Simulation summary

We ran r²SCAN+rVV10//rev-vdW-DF2 on Al(N(CH3)2)2(EtCp)(a) → Al(N(CH3)2)(EtCp)(a) + N(CH3)2(a) on aluminum-terminated NiAl(100) (remark: this method puts whole depositions too far uphill; an adsorbate's ring lies on the surface, and has nearly left its metal) and found that its reaction energy for separately adsorbed reactants and products is -0.19 eV.
We ran transition-state theory on r²SCAN+rVV10 on the etch step (*Ge)(*GeH)(*Si)Si(OH) + H2O(g) + H2O(g) → (*Ge)(*Si)Si(OH)2 + *GeH2 + H2O(g) (H2O breaking the Si-Ge dimer bond, with a second H2O as the proton's relay) on Si0.5Ge0.5(100), with OH on each dimer's Si and H on its Ge, on alternate sides of the row (at the Si that starts bonded to O at 1.66, Si at 2.36, Ge at 2.40 and Ge at 2.46 Å, whose 2.46 Å bond breaks, 1.22 nm² cell) (remark: this method missed its lab check on barriers; a higher saddle may lie on the way; one random arrangement of the alloy) and found that its log10 of the rate constant in s⁻¹ for reaction from the adsorbed state at 25 °C is -6.1 and its log10 of the rate constant in s⁻¹ for reaction from the adsorbed state at 250 °C is 1.1.
When aqueous-phase rupture of the Ti–N linkage in TiF3-NH2, a molecular model of surface-oxidised titanium nitride, by water alone (extra explicit H2O: 3, medium: pure water, reaction: hydrolysis) is calculated with DLPNO-CCSD(T)/CBS//B3LYP-D4 plus ωB97M-V/SMD solvation (remark: this method missed its lab check; the change with temperature is unreliable; the metal has fewer neighbors than in many solids, so may react far more easily than its film; the metal may hold too few waters; ωB97M-V's barriers on metals are below measured ones), the base-10 logarithm of the per-bond Eyring rate (s⁻¹) in neat water at 80 °C is 5.1 and the base-10 logarithm of the per-bond Eyring rate (s⁻¹) in neat water at 160 °C is 6.4.
When the elementary step SiCl4* → SiCl3* + Cl* on the Pt-precovered (10.1 per nm²) Si-terminated PtSi(011) surface, axes b < a < c (simulation cell of 1.58 nm² in the surface plane) is calculated with harmonic transition-state theory on rev-vdW-DF2 (remark: this method missed its lab check on clean surfaces' barriers), the log10 of the rate constant of the forward reaction in s⁻¹ at 200 °C is 9.8, the log10 of the rate constant of the forward reaction in s⁻¹ at 300 °C is 10.2, the log10 of the rate constant of the forward reaction in s⁻¹ at 400 °C is 10.5 and the log10 of the reaction probability per gas-surface collision at 300 °C is -0.7.
When Sb-doped MgZnO2 (Pmc2₁), 12.5% Sb_Mg, 2.6×10²¹ cm⁻³ (chemically ordered alloy, neutral supercell dopants, host r2SCAN lattice constants, m site symmetry, SOC neglected) is calculated with r2SCAN (remark: not checked against measurements; the host is distorted throughout the cell; another form is close in energy, and other methods may prefer it), the calculated E − E_VBM of the second-lowest majority-spin impurity band in the gap, band average is 2.97 eV, the calculated lower edge of the second-lowest majority-spin in-gap impurity band relative to the valence band maximum is 2.89 eV, the calculated E_top − E_VBM of the second-lowest majority-spin impurity band in the gap is 3.05 eV, the occupation fraction of the 2nd-lowest majority-spin gap-state band is 100 %, the second-lowest majority-spin in-gap impurity-band weight on Sb is 50 % and the projection of the second-lowest majority-spin in-gap impurity band onto the atoms adjacent to Sb is 29 %.
We ran DD-r²SCAN on Fe on Ti's site in rutile TiO2 (P42/mnm) (net spin 3 μB at charge +1 and 4 μB at charge 0) (remark: one charge is never the lowest (negative U); the spin is unsure; depends on the cell's size; the host itself traps this carrier about as well) and found that its (+1/0) thermodynamic transition level above the valence band edge is 0.50 eV and its (+1/0) thermodynamic transition level below the conduction band edge is 2.98 eV.
When a C atom (bonded to O and 2 C, and to Mo of the surface; C-O 1.40 Å, C-C 1.46 to 1.51 Å, C-surface Mo 2.22 Å; one of 2 alike) of intact adsorbed Ru(acac)3 on bare Mo(110) (coverage 0.65 per nm²) is calculated with r²SCAN on r²SCAN+rVV10 geometries (remark: partly dissociated, with a bond stretched by over 18%; at best metastable, as a reacted form is lower), the net Bader charge of the carbon atom in the ground state is 0.33 e, the final-state partial charge on C from Bader analysis, including the charge of the core hole is -0.61 e, the change in adsorbate Bader electron population from the ground state to the core-hole state (overestimates electron transfer) is 0.86 and the spread of initial-state C 1s binding-energy shifts over like sites (maximum minus minimum) is 0.08 eV.
We ran optB88-vdW//rev-vdW-DF2 on CH2CH2N(CH2)CH2(a) → CH2CHN(CH2)CH2(a) + H(a) on the Al-terminated (10-11) face of Ni2Al3 (remark: not checked against measurements) and found that its reaction energy for separately adsorbed reactants and products is 0.07 eV.
We ran DD-r²SCAN on Sn_{Hf}–C_{O} in monoclinic hafnium oxide (O site with 4 Hf ligands, mean bond length 2.20 Å, net spin moment 2 μB when the charge is 0 and 1 μB when it is -1, metastable geometry at charge 0) (remark: one charge is never the lowest (negative U); the host also self-traps holes; such values missed their lab check) and found that its vertical optical emission energy, defect to valence band, charge -1 before capture is 2.10 eV and its vertical valence-band-to-defect transition energy, initial charge 0 is 4.17 eV.
We ran PBE0-D3(BJ) on r²SCAN+rVV10 geometries on the reaction Se-Se + H2O → Se-OH + H-Se of one molecule with one Se-Se bond in amorphous phase of As2Se3 (at a representative 2.31 Å bond whose attacked Se binds 1 Se and 1 As and whose leaving Se binds 1 Se and 1 As at 103° to the bond) (remark: barely checked against measurements; a learned potential made the glass; other bonds change too; probably about 0.2 eV too low, to judge by coupled cluster on molecules) and found that its saddle-point energy (isolated molecule + pristine glass taken as zero) is 1.54 eV and its transition-state energy above the molecule's lowest state beside the bond is 2.11 eV.
When a Zn atom (neighbours O at 1.95, 2.08, 2.10 and 2.17 Å; H at 1.70 Å; nearest metal Ga at 2.82 Å; 1.7 Å from the defect) at an O vacancy with one H 2.9 Å away (charge -1; as H on metal; the missing O was bonded to 2 In, 1 Ga and 1 Zn; the metals nearest to the vacant site are In at 1.4 Å, Ga at 1.7 Å, In at 2.5 Å, Zn at 2.5 Å and In at 3.6 Å) in amorphous In-Ga-Zn oxide (In:Ga:Zn = 3:1:1) is calculated with r2SCAN (remark: not checked against measurements; a learned potential made the glass; metals trap two of the electrons, and in HSE06 such forms are almost never as stable as charge +1; without the cell's charged background, about 0.2 eV higher per unit of positive charge; with the core hole its sign may differ), the initial-state zinc 1s core-electron binding energy minus its mean value in the film without defects is 0.39 eV and the Zn 1s binding energy shift in the initial-state approximation, relative to the same atom without the defect is 0.34 eV.
We ran rev-vdW-DF2 on the reaction Pt(CH3)3(Cp)* + H* → Pt(CH3)3* + CpH* on Pt(111) (remark: this method missed its lab check; only an estimate, as no saddle converged) and found that its barrier height from the separately adsorbed reactants is 0.67 eV.
When an ordered monolayer of the phosphonic acid C7H9O3P (R-PO(OH)2 → RPO3H* + ½ H2, R = benzyl) on bare Ag(111) is calculated with optB88-vdW on rev-vdW-DF2 geometries (remark: not checked against measurements; a small difference, which magnifies errors), the energy change per molecule added on taking the packing density from 3.47 to 3.97 per nm² (negative if energy is released) is -1.7 eV and the energy change per molecule added on taking the packing density from 3.97 to 4.63 per nm² (negative if energy is released) is -2.1 eV.
When the reaction Rh(cod)(Cp)* → Rh(Cp)* + cod* on Rh(111) precovered with 5.1 H per nm² (1.57 nm² cell, cod: 1,5-cyclooctadiene) is calculated with harmonic transition-state theory on rev-vdW-DF2 (remark: this method missed its lab check on clean surfaces' barriers; any barrier to entering the layer is left out; DFT didn't follow the whole path; may be too fast, as any rise to the separated fragments isn't counted), the common logarithm of the reaction probability per surface collision from the gas phase at 300 °C, layer blocking not included is -4.3.
We ran LAK ΔSCF on r²SCAN geometries on an O atom (bonded to 3 Zr at 2.02 to 2.52 Å; 4.4 Å into the amorphous ZrO2 from the electrode's outer plane) in a stack of pair of Pt(111) electrodes separated by amorphous ZrO2 (remark: atoms' shifts narrowly missed their lab check; one small model of the interface; the shift's zero is unsure by a few tenths of an eV) and found that its EB − ⟨EB⟩ for O 1s (average taken in amorphous ZrO2, 3–5.5 Å from the metal) is -0.32 eV.
When N_{B}–N_{B} in h-boron nitride (P63/mmc) (at the measured lattice, charge 0, atom: N with 3 N at 1.46 to 1.52 Å, part of the defect) is calculated with r2SCAN, the net Bader charge on N in the ground state is -0.01 e and the N Bader charge variation ΔQ with respect to the perfect lattice is 2.21 e.
We ran DD-PBE0 on V_O in a-Sn-Zn-O (Sn:Zn = 2:1) (mean over sites, EF = Ec, versus ½O2) (remark: a learned potential made the glass; not checked against measurements; some of its traps are shallow in r2SCAN, and may ionise in a larger cell) and found that its formation energy in charge state 0 is 3.30 eV.
We ran r²SCAN with a full core hole on an O atom (neighbours Ga at 1.82 Å (which has 4 O), Ga at 1.88 Å (4 O), In at 2.23 Å (6 O); 1.76 Å from the defect) at an O vacancy (charge +2; the missing O was bonded to 1 In and 2 Ga; nearest metals Ga at 1.9 Å, Ga at 2.3 Å, In at 2.5 Å, In at 3.0 Å and Ga at 3.2 Å) in amorphous In-Ga-Zn oxide (In:Ga:Zn = 2:3:1) (remark: such values missed their lab check; a learned potential made the glass) and found that its O K-edge NEXAFS onset shift referenced to the same atom without the defect is 0.11 eV and its shift of the intensity-weighted mean energy of the O K-edge absorption vs. the same atom with the defect absent is -0.36 eV.
When an In atom (bonded to 5 O at 2.05 to 2.35 Å) in amorphous In-Ga-Zn oxide (In:Ga:Zn = 5:1:6) (defect-free, quenched sample 5) is calculated with r²SCAN with semicore states (remark: such values missed their lab check, which had only other elements; a learned potential made the glass), the ¹¹⁵In quadrupole coupling C_Q (eQV_zz/h) is -237 MHz.
We ran r²SCAN+rVV10//rev-vdW-DF2 on the loss of one F atom from adsorbed Al(CH3)2F to the Al/Ru-terminated RuAl(110) surface, leaving Al(CH3)2* and F* (remark: this method puts whole depositions too far uphill; the slab's lower magnetic state isn't used) and found that its reaction energy for separately adsorbed reactants and products is 0.60 eV.
When Zr_{Al}–Y_{Al} in alpha-alumina (charge 0, spin 1/2, about C3 symmetry, nucleus: Zr with 6 O at 2.05 to 2.16 Å, part of the defect and with the most spin) is calculated with HSE06 (remark: hardly checked against measurements for such a metal; much of the isotropic part may be the PAW potential's error; the isotropic part is numerically unsure by about 3 MHz; the orbital term is left out, and may be large; the isotropic part lacks core polarization), the ⁹¹Zr isotropic hyperfine coupling constant is 56.2 MHz.
We ran LDA on r²SCAN+rVV10 geometries on a free-standing ZrO2 slab (parent phase: non-polar orthorhombic Pbcn, orientation: (100), cation layers: 6) (Miller indices referred to a 5.0 × 5.6 × 5.2 Å cell, NH substituted for O, 1 per 29 Å² surface cell on each side) (remark: not checked against measurements; the Pbcn crystal isn't quite a minimum; the bare film is only metastable; it may have no barrier to the lower form; only metastable) and found that its reaction energy ΔE per replacement of O with NH on the pristine film, consuming NH3 and releasing H2O (negative if favourable) is 0.832 eV.
We ran transition-state theory on RPBE with PBEsol's prefactor on a single Rh atom adsorbed at the B step edge (triangular microfacet) of Hf(0001) (remark: the same calculation in r2SCAN+rVV10 missed its lab check on barriers; the program warned about an electronic state; the prefactor is assumed, and may be tenfold off) and found that its interlayer mass-transport rate per path, exchange mechanism, downward, at 25 °C is 3.1 s⁻¹, its interlayer mass-transport rate per path, exchange mechanism, downward, at 100 °C is 800 s⁻¹, its interlayer mass-transport rate per path, exchange mechanism, downward, at 250 °C is 440000 s⁻¹ and its interlayer mass-transport rate per path, exchange mechanism, downward, at 400 °C is 1.5e+07 s⁻¹.
When a shorted capacitor of wurtzite Al0.67Sc0.33N (0001) on Mo(110) and under Ru(0001) (8 cation planes thick, ordered alloy with zigzag chains of the rarer cation, bcc Mo and hcp Ru strained to fit the film, abrupt single-domain model) is calculated with TASK on r²SCAN+rVV10 geometries (remark: not checked against measurements), the up-minus-down polarization difference in n-type SBH, averaged over both electrodes is -0.15 eV.